DFT results

We ran r²SCAN+rVV10 on a nanosheet of ordered In$_{0.5}$Ga$_{0.5}$Se (P6$_3$mc) (N = 4 layers) (remark: doubtful) and found that its ionization potential is 5.17 eV.
We ran DFT-PBEsol on a (0 0 1)-oriented surface of MgTa$_2$O$_6$ (magnesium tantalum oxide) (P4$_2$/mnm) (d$_{slab}$ = 13.8 Å) and found that its electron affinity is 4.81 eV.